Simulation summary

We ran harmonic transition-state theory on RPBE//rev-vdW-DF2 on the conversion of surface-bound O₂ to 2 O adatoms on the Ir(111) facet with an EtCp surface density of 1.2 per nm² (lateral cell area: 1.61 nm²) (remark: any barrier to entering the layer is left out) and found that its log10 of the unblocked reaction probability per gas-surface encounter at 300 °C (no blocking by the layer) is 0.0.
When HCOOH(a) → HCOO(a) + H(a) on the Mo(110) surface with a preadsorbed oxygen density of 6.2 atoms/nm² (lateral cell area: 1.12 nm²) is calculated with harmonic transition-state theory on r2SCAN+rVV10//rev-vdW-DF2 (remark: the same calculation in rev-vdW-DF2 missed its lab check on clean surfaces' barriers; the barrier may be too high, as the path starts above the reactants' lowest state; any barrier to entering the layer is left out), the log10 of the unblocked reaction probability per gas-surface encounter at 300 °C (no blocking by the layer) is 0.0.
When the reaction Rh(C2H4)2(Cp)* → Rh(cyclo[CCHCHCHCH])(C2H4)2* + H* on Rh(111) precovered with 5.1 O per nm² (lateral cell area: 1.57 nm²) is calculated with harmonic transition-state theory on RPBE//rev-vdW-DF2 (remark: any barrier to entering the layer is left out; may be too fast, as any rise to the separated fragments isn't counted), the log10 of the unblocked reaction probability per gas-surface encounter at 300 °C (no blocking by the layer) is -11.2.
When the elementary step CH₃CH₂OH* → CH₃CHOH* + H* over Ru(0001) in the presence of 1.3 adsorbed PhEt molecules per nm² (1.59 nm² cell, PhEt: ethylbenzene) is calculated with harmonic transition-state theory on r2SCAN+rVV10//rev-vdW-DF2 (remark: the same calculation in rev-vdW-DF2 missed its lab check on clean surfaces' barriers; any barrier to entering the layer is left out), the log10 of the unblocked reaction probability per gas-surface encounter at 300 °C (no blocking by the layer) is -2.4.